Simulation summary

monoclinic hafnium oxide, temperature: 300 | HSE06 | κL along the highest-κL direction (BTE, HSE06, 300 K) 13.19 W/(m·K) | average isotopically pure lattice thermal conductivity at room temperature (BTE, HSE06) 12.18 W/(m·K) | fractional four-phonon scattering rate Γ4/Γ_tot of heat-carrying phonons at room temperature from the HSE06 Boltzmann transport equation (BTE) 4.0 % | HSE06 BTE mean free path Λ50 at 50% thermal conductivity accumulation at room temperature 38.4 nm | aa component of the lattice thermal conductivity tensor at room temperature (phonon Boltzmann equation, DFT-HSE06) 12.41 W/(m·K) | bb component of the lattice thermal conductivity tensor at room temperature (BTE with HSE06 force constants) 13.19 W/(m·K) [observed: thermal conductivity 1.67 W/(m K) (monoclinic, 311 K)]